Simulation summary

We ran DFT-PBE on Nb₂TiVO₈ (Cm) (+1.5% uniaxial strain along [001], other dimensions held) and found that its net moment is 0.19 μB/atom.
When Ba₂ZrTiO₆ (P4/mmm) is calculated with DFT-PBEsol, the hole mass (harmonic mean over directions) is 1.222 m_e.
We ran DFT (r2SCAN) on Sn3Sb4 (P63/m) and found that its energy of formation is 0.22 eV/atom.
We ran hybrid DFT (HSE06) on HfMo₂TiO₈ (P2/m) and found that its largest spin moment on one atom is 1.070 μB.
We ran DFT-PBEsol on Ba2NbTiO6 (P4/mmm) and found that its lowest optical phonon at the zone centre (negative if imaginary) is 97.89 cm⁻¹.
When In₇As₆Sb (I4̄m2) is calculated with GFN1-xTB (tight binding), the volume is 29.0 Å³/atom.
When MoSTe (R3m) (-3% biaxial strain in the (0001) plane) is calculated with DFT (LDA), the volume is 19.7 Å³/atom.
We ran DFT (r2SCAN) on HfTaN2 (P-3m1) and found that its density of states within about 0.2 eV of the Fermi level is 0.403 states/eV per atom and its mean Fermi velocity is 4.934 10⁵ m/s.
We ran rSCAN on GeAs₂STe₃ (Imm2) (at 3 GPa) and found that its calculated band gap is 0.00 eV.
We ran DFT-PBEsol on LiCd5O3F5 (R3m) (+1% biaxial strain in the (0001) plane) and found that its volume is 15.0 Å³/atom.
When SbAlPAs (Pmn21) is calculated with TPSS (remark: doubtful: it includes the strain energy of another functional's geometry), the energy of formation is -0.08 eV/atom.
We ran MACE-MPA-0 (machine-learned potential) on WTe₂ (Pa3̄) (remark: doubtful: it includes the strain energy of another functional's geometry) and found that its energy relative to the Pmn21 structure is 457.4 meV/atom.
We ran DFT-PBEsol on WRuAgAl (F4̄3m) (on the lattice of TaRuAgAl) (remark: doubtful) and found that its density of states within about 0.2 eV of the Fermi level is 0.341 states/eV per atom.
We ran LAK on TiMoC2 (R-3m) and found that its calculated band gap is 0.00 eV.
We ran PBE+D3(BJ) on InP (P63/mmc) and found that its calculated band gap is 0.00 eV. Experimentally, InP (phase not stated) has a band gap of 1.35 eV (p-type layer).
We ran HSE06@PBE on SnWO₅ (Pm) (+1.5% biaxial strain in the (001) plane, other dimensions held) and found that its calculated band gap is 2.16 eV.
We ran DFT-PBE on NbAs (P63mc) (remark: doubtful) and found that its density of states within about 0.2 eV of the Fermi level is 0.640 states/eV per atom.
When Cd₃SeTe₂ (C222) is calculated with Stillinger-Weber (force field), the volume is 30.3 Å³/atom.
We ran DFT-PBE on AuScSbCl (R3m) (at 1.5 GPa) and found that its volume is 25.9 Å³/atom.
We ran DFT-PBE on VTaC₂ (R3̄m) (+1% biaxial strain in the (0001) plane, other dimensions held) and found that its density of states within about 0.2 eV of the Fermi level is 0.438 states/eV per atom, its mean Fermi velocity is 4.676 10⁵ m/s, its energy relative to the unstrained cell is 4.524 meV/atom and its mean in-plane stress, positive in tension is 7.166 GPa.
When CaFCl (P6₃/mmc) (+1% biaxial strain in the (11-20) plane) is calculated with DFT-PBE, the lattice constant a is 3.946 Å, the lattice constant c is 8.498 Å, the density is 2.768 g/cm³, the mean distance to the nearest neighbour is 2.536 Å, the shortest distance from Cl to its first shell of neighbours is 3.081 Å and the longest distance from Cl to its first shell of neighbours is 3.159 Å.
We ran MACE-MPA-0 (machine-learned potential) on TiGeSi₂O₈ (Immm) and found that its lowest optical phonon at the zone centre (negative if imaginary) is 150.8 cm⁻¹.
When TaNiSi₂ (Pmm2) (on the lattice of HfNiSi2) is calculated with DFT-PBEsol, the density of states within about 0.4 eV of the Fermi level is 0.480 states/eV per atom.
When Ba₂TiSnO₆ (Fm3̄m) (+2.25% biaxial strain in the (110) plane, other dimensions held) is calculated with GLLB-SC, the calculated smallest direct gap is 4.305 eV.